Simulation summary

GaAlAsSb (#160), under biaxial strain of -0.8% in the (0001) plane by DFT (PBE) => cell volume per atom 26.3 Å3/atom